Simulation summary

With r²SCAN, we obtain for LiScRh4Ga2 (02-21) [R-3m, #166] a surface energy γ of 1.97 J/m2.
Calculations on PbHf3O8 (1 0 0) [P2, #3] with r²SCAN (remark: perhaps lowered by a distortion) yield a surface energy γ of 1.69 J/m2.